When Al₈Pt₅Ru₃ in Pm-3m, cubic is calculated with LAK, the enthalpy of mixing ΔH_mix from the Pm-3m end members RuAl and PtAl is -92.00 meV atom⁻¹.
We ran PET-OMat-S (machine-learned potential) on Al₈Pt₇Ru in Pm-3m, cubic and found that its enthalpy of mixing ΔH_mix from the Pm-3m end members RuAl and PtAl is -25.18 meV atom⁻¹ and its Poisson's ratio from the Hill-averaged bulk and shear moduli is 0.412.